Calculated properties

When LaRu2Al2B (P4/mmm, no. 123) is calculated with r²SCAN, the crystallographic density Dx is 6.68 g/cm³, the energy relative to competing phases is -29 meV/atom, the cohesion energy is 5.67 eV atom⁻¹ and the electronic density of states at the Fermi level N(EF) is 0.32 per eV per atom.
We ran r²SCAN on Zn2BeO3(310) surface (Cmc21, no. 36) and found that its surface energy σ is 1.22 J/m^2.
When Li7Ti7Nb5O30 (P3, no. 143) is calculated with r²SCAN+rVV10, the atomic volume is 10.7 Å3/atom.
We ran B3LYP on Cu8TiSn3S12 (P1, no. 1) and found that its E_form is -0.57 eV atom⁻¹.